Calculated properties

orthorhombic BaSrRu2O6 (Imm2)
functional: MACE-MPA-0 (machine-learned potential)
atomic volume: 13.0 Å3/atom

hexagonal GaTaC2 (P6_3mc)
functional: GGA-PBE
bulk elastic modulus: 156 GPa

trigonal TiNb2N3 (P-3m1)
functional: SevenNet-l3i5 (machine-learned potential)
elastic stiffness constant C44: 113.1 GPa
isotropic Poisson ratio (VRH): 0.356
v_L (polycrystal): 7.358 km s⁻¹
transverse wave speed c_T in a polycrystalline solid: 3.481 km s⁻¹
Debye temperature derived from elastic moduli: 531.0 K

trigonal HfSnSe4 (P-3m1)
functional: rev-vdW-DF2
calculated E_g: 0.24 eV

Co3Pt2Cu3 (P4mm)
functional: r²SCAN
electronic density of states near the Fermi level (within about 0.2 eV): 0.633 states/eV per atom
spin polarization ratio near the Fermi energy: -61.03 %
largest atomic spin magnetic moment: 2.054 μ_B

zinc-blende GeC (F-43m), -2.25% biaxial strain in the (110) plane
functional: WC
hole effective mass (harmonic mean over directions): 0.349 mₑ
energy relative to the unstrained structure: 16.95 meV/atom
mean in-plane normal stress in the tension-positive convention: -10.50 GPa

trigonal ordered SnS1.5Se0.5 (P3m1), at 1 GPa
functional: MACE-MPA-0+D3(BJ) (machine-learned potential)
atomic volume: 22.6 Å3/atom

trigonal ordered Ge0.25Si0.75 (P3m1), under uniaxial strain of -0.8% in the [0001] direction
functional: GGA-PBE
calculated E_g^dir: 0.547 eV

SnGeO4 (Pnc2), +1.5% biaxial strain in the (001) plane
functional: rigid-ion Morse (force field)
atomic volume: 10.8 Å3/atom

orthorhombic Li4TeSeO8 (Amm2), +1.5% equibiaxial strain in (001)
functional: GGA-PBEsol
largest Se–ligand distance in the first coordination shell: 1.678 Å
relative change in the (001) interplanar spacing: -1.274 %

trigonal ordered InSe0.75S0.25 (P3m1), +2.4% equibiaxial strain in (0001)
functional: PBE0@PBE
remark: doubtful: the gap is so narrow that the bands may be crossed or inverted
calculated E_g: 0.07 eV

Bh CoPt (P-6m2), at 4 GPa
functional: GGA-PBEsol
relative volume variation: -1.507 %

tetragonal CsNa2CuTe2 (P4mm)
functional: PET-MAD-S 1.6+D3(BJ) (machine-learned potential)
remark: without LO-TO splitting
maximum zone-center phonon frequency (no LO-TO splitting): 224 cm-1

scheelite-type SrMoO4 (I41/a), +3% shear strain between [001] and [110]
functional: GGA-PBE
mean NN distance: 1.917 Å
minimum first-shell coordination distance d_min of O: 1.783 Å
largest O–ligand distance in the first coordination shell: 1.786 Å

CuFePt2F12 (P-1), -2.25% uniaxial strain along [100]
functional: GGA-PBEsol
remark: doubtful
minimum first-shell coordination distance d_min of Cu: 2.013 Å
largest Cu–ligand distance in the first coordination shell: 2.034 Å

orthorhombic LiFeRhO4 (Imma)
functional: PBE+U
unit cell dimension a: 5.961 Å
b-axis length: 6.119 Å
lattice parameter c: 8.441 Å

orthorhombic CdZnSSe (Pmc2_1), under uniaxial strain of -1.2% in the [010] direction
functional: GGA-PBEsol
remark: doubtful
mean electronic dielectric constant ε_∞: 6.931
direction-averaged n(0): 2.633

trigonal ScYAl2O6 (P-3m1), +1.6% equibiaxial strain in (11-20)
functional: B3LYP
calculated E_g: 6.04 eV

vacancy-ordered double perovskite Cs2PdCl6 (Fm-3m)
functional: LDA
CBM effective mass: 1.02 mₑ

monoclinic Ge4S2SeTe (Pm), under uniaxial strain of -1% in the [100] direction
functional: rev-vdW-DF2
largest Se–ligand distance in the first coordination shell: 2.611 Å
avg. transverse strain ε_T: 0.306 %

rhombohedral SbTaC2 (R3m)
functional: HSE03
calculated E_g^dir: 1.892 eV

hexagonal GeC3 (P-6m2)
functional: revPBE+D3(BJ)
atomic volume: 12.3 Å3/atom

3R-tungsten disulfide (R3m), +1% equibiaxial strain in (10-10)
functional: GW (G0W0 from PBE)
calculated E_g: 1.43 eV
experiment: unstrained WS2 (3R, R3m): optical gap 2.07 eV

monoclinic GeSi2C2Sn (Cm), -1.5% equibiaxial strain in (100)
functional: GGA-PBE
largest Si–ligand distance in the first coordination shell: 1.994 Å
relative change in the (100) interplanar spacing: 0.721 %

Cd2ZnS2Se (I-4m2), +0.5% biaxial strain in the (001) plane
functional: LDA
remark: without LO-TO splitting
maximum zone-center phonon frequency (no LO-TO splitting): 307 cm-1

cubic Pt2CuHg (Fm-3m)
functional: r²SCAN
electronic density of states near the Fermi level (within about 0.2 eV): 0.235 states/eV per atom
Fermi velocity averaged over the Fermi surface: 8.349 10⁵ m/s

hexagonal Mo3AlC2 (P6_3/mmc)
functional: r²SCAN
atomic volume: 12.4 Å3/atom

NiZn (R-3m)
functional: SevenNet-l3i5 (machine-learned potential)
heat of formation: -0.16 eV/atom

tetragonal Nb3RuCN2 (I4mm), at 4 GPa
functional: r²SCAN
relative volume variation: -1.320 %

rhombohedral Ge9Si5 (R3m), ε_biax = +1.6% in the (0001) plane, all other strains zero
functional: GGA-PBE
calculated E_g: 0.25 eV

TaO2H (P4/mmm)
functional: GGA-PBEsol
remark: doubtful
hole effective mass (harmonic mean over directions): 1.732 mₑ

ReO3-type tungsten trioxide, -0.5% equibiaxial strain in (001)
functional: rSCAN
calculated E_g^dir: 2.058 eV
experiment: unstrained WO3 (P21/c): smallest direct gap 3.5 eV (direct optical gap, photoelectrochemical)